Calculated properties

Q: What does r²SCAN give for La3BeAlS7 (P63) (at 300 K)?
A: The κL along a in a single 100 nm grain is 1.2 W/(m·K), the single-grain lattice thermal conductivity κl (b axis, 100 nm grain) is 1.2 W/(m·K) and the intragrain lattice thermal conductivity along c for a grain size of 100 nm is 2.3 W/(m·K).

Q: What does r²SCAN give for alpha-RuP₄ (P2₁/c) (T = 300 K)?
A: The κL along a in a single 100 nm grain is 11 W/(m·K), the single-grain lattice thermal conductivity κl (b axis, 100 nm grain) is 11 W/(m·K) and the intragrain lattice thermal conductivity along c for a grain size of 100 nm is 12 W/(m·K).

Q: What does r²SCAN+rVV10 give for rhombohedral GeP₂S₆ (R3) (T = 300 K)?
A: The κL along a in a single 100 nm grain is 4.8 W/(m·K), the single-grain lattice thermal conductivity κl (b axis, 100 nm grain) is 4.8 W/(m·K) and the intragrain lattice thermal conductivity along c for a grain size of 100 nm is 1.0 W/(m·K).

Task: estimate the r²SCAN result for orthorhombic BeSnAsP (I2₁2₁2₁) (T = 600 K).
Answer: κL along a in a single 100 nm grain 4.8 W/(m·K), single-grain lattice thermal conductivity κl (b axis, 100 nm grain) 5.1 W/(m·K) and intragrain lattice thermal conductivity along c for a grain size of 100 nm 4.1 W/(m·K)

Task: estimate the r²SCAN+rVV10 result for monoclinic VS₃ (P2₁/m) (T = 300 K).
Answer: κL along a in a single 100 nm grain 6.9 W/(m·K), single-grain lattice thermal conductivity κl (b axis, 100 nm grain) 9.1 W/(m·K) and intragrain lattice thermal conductivity along c for a grain size of 100 nm 0.75 W/(m·K)

Task: estimate the r²SCAN result for tetragonal Cu₂FeGeSe₄ (I4̄2m) (T = 300 K).
Answer: κL along a in a single 100 nm grain 3.2 W/(m·K), single-grain lattice thermal conductivity κl (b axis, 100 nm grain) 3.2 W/(m·K) and intragrain lattice thermal conductivity along c for a grain size of 100 nm 2.6 W/(m·K)

Q: What does r²SCAN+U give for monoclinic Ba₂FeO₄ (P2₁/c) (T = 300 K)?
A: The κL along a in a single 100 nm grain is 1.1 W/(m·K), the single-grain lattice thermal conductivity κl (b axis, 100 nm grain) is 1.1 W/(m·K) and the intragrain lattice thermal conductivity along c for a grain size of 100 nm is 1.0 W/(m·K).

Q: What does r²SCAN give for olivine-type NaSmGeO₄ (T = 300 K)?
A: The κL along a in a single 100 nm grain is 2.1 W/(m·K), the single-grain lattice thermal conductivity κl (b axis, 100 nm grain) is 3.2 W/(m·K) and the intragrain lattice thermal conductivity along c for a grain size of 100 nm is 2.4 W/(m·K).

Task: estimate the r²SCAN+rVV10 result for orthorhombic Cd₂ZnSe₃ (Imm2) (T = 300 K).
Answer: κL along a in a single 100 nm grain 3.0 W/(m·K), single-grain lattice thermal conductivity κl (b axis, 100 nm grain) 2.3 W/(m·K) and intragrain lattice thermal conductivity along c for a grain size of 100 nm 2.4 W/(m·K)

Q: What does r²SCAN+rVV10 give for rhombohedral CdAlSbTe (R3m) (T = 600 K)?
A: The κL along a in a single 100 nm grain is 2.6 W/(m·K), the single-grain lattice thermal conductivity κl (b axis, 100 nm grain) is 2.6 W/(m·K) and the intragrain lattice thermal conductivity along c for a grain size of 100 nm is 1.6 W/(m·K).

Task: estimate the r²SCAN result for rhombohedral Ba₂Ca(BO₃)₂ (R3̄m) (T = 300 K).
Answer: κL along a in a single 100 nm grain 1.3 W/(m·K), single-grain lattice thermal conductivity κl (b axis, 100 nm grain) 1.3 W/(m·K) and intragrain lattice thermal conductivity along c for a grain size of 100 nm 0.91 W/(m·K)

Task: estimate the r²SCAN+rVV10 result for orthorhombic Sr₃As₄ (Fdd2) (T = 600 K).
Answer: κL along a in a single 100 nm grain 0.86 W/(m·K), single-grain lattice thermal conductivity κl (b axis, 100 nm grain) 0.79 W/(m·K) and intragrain lattice thermal conductivity along c for a grain size of 100 nm 0.80 W/(m·K)

Q: What does r²SCAN+U give for monoclinic Mg₅VO₆ (C2/m) (T = 300 K)?
A: The κL along a in a single 100 nm grain is 18 W/(m·K), the single-grain lattice thermal conductivity κl (b axis, 100 nm grain) is 16 W/(m·K) and the intragrain lattice thermal conductivity along c for a grain size of 100 nm is 18 W/(m·K).

Task: estimate the r²SCAN+rVV10 result for ZnGa2TeSe3 (P1) (at 300 K).
Answer: κL along a in a single 100 nm grain 3.6 W/(m·K), single-grain lattice thermal conductivity κl (b axis, 100 nm grain) 3.6 W/(m·K) and intragrain lattice thermal conductivity along c for a grain size of 100 nm 4.3 W/(m·K)

Q: What does r²SCAN give for tetragonal Ti₃Ni₄Sb₄ (I4̄2m) (T = 300 K)?
A: The κL along a in a single 100 nm grain is 5.3 W/(m·K), the single-grain lattice thermal conductivity κl (b axis, 100 nm grain) is 5.3 W/(m·K) and the intragrain lattice thermal conductivity along c for a grain size of 100 nm is 4.8 W/(m·K).

Task: estimate the r²SCAN+rVV10 result for monoclinic Ba₂SnTe₂S₂ (P2₁/m) (T = 600 K).
Answer: κL along a in a single 100 nm grain 0.34 W/(m·K), single-grain lattice thermal conductivity κl (b axis, 100 nm grain) 0.39 W/(m·K) and intragrain lattice thermal conductivity along c for a grain size of 100 nm 0.40 W/(m·K)

Task: estimate the r²SCAN+rVV10 result for PSe (C2/m) (at 300 K).
Answer: κL along a in a single 100 nm grain 0.62 W/(m·K), single-grain lattice thermal conductivity κl (b axis, 100 nm grain) 10 W/(m·K) and intragrain lattice thermal conductivity along c for a grain size of 100 nm 0.87 W/(m·K)

Q: What does r²SCAN+rVV10 give for In6Se3S2 (R-3m) (at 300 K) (remark: metallic, and in good metals electrons carry most of the heat; the lattice part leaves out scattering by electrons, so may be too high)?
A: The κL along a in a single 100 nm grain is 0.76 W/(m·K), the single-grain lattice thermal conductivity κl (b axis, 100 nm grain) is 0.76 W/(m·K) and the intragrain lattice thermal conductivity along c for a grain size of 100 nm is 0.38 W/(m·K).

Q: What does r²SCAN give for monoclinic RbGdW₂O₈ (C2/c) (T = 300 K)?
A: The κL along a in a single 100 nm grain is 2.2 W/(m·K), the single-grain lattice thermal conductivity κl (b axis, 100 nm grain) is 1.8 W/(m·K) and the intragrain lattice thermal conductivity along c for a grain size of 100 nm is 2.9 W/(m·K).

Task: estimate the r²SCAN result for Ca2SF2 (P-3m1) (at 600 K).
Answer: κL along a in a single 100 nm grain 2.6 W/(m·K), single-grain lattice thermal conductivity κl (b axis, 100 nm grain) 2.6 W/(m·K) and intragrain lattice thermal conductivity along c for a grain size of 100 nm 3.2 W/(m·K)

Q: What does r²SCAN give for hexagonal Ba₅(AsO₄)₃Cl (P6₃/m) (T = 300 K)?
A: The κL along a in a single 100 nm grain is 0.81 W/(m·K), the single-grain lattice thermal conductivity κl (b axis, 100 nm grain) is 0.81 W/(m·K) and the intragrain lattice thermal conductivity along c for a grain size of 100 nm is 1.0 W/(m·K).

Q: What does r²SCAN+U give for triclinic SrVMoO₆ (P1) (T = 600 K)?
A: The κL along a in a single 100 nm grain is 2.1 W/(m·K), the single-grain lattice thermal conductivity κl (b axis, 100 nm grain) is 2.0 W/(m·K) and the intragrain lattice thermal conductivity along c for a grain size of 100 nm is 1.0 W/(m·K).

Task: estimate the r²SCAN result for Li5AlO4 (Pmmn) (at 300 K).
Answer: κL along a in a single 100 nm grain 7.3 W/(m·K), single-grain lattice thermal conductivity κl (b axis, 100 nm grain) 6.3 W/(m·K) and intragrain lattice thermal conductivity along c for a grain size of 100 nm 6.0 W/(m·K)

Q: What does r²SCAN give for BaAs2O6 (C2/c) (at 600 K)?
A: The κL along a in a single 100 nm grain is 1.7 W/(m·K), the single-grain lattice thermal conductivity κl (b axis, 100 nm grain) is 1.6 W/(m·K) and the intragrain lattice thermal conductivity along c for a grain size of 100 nm is 2.8 W/(m·K).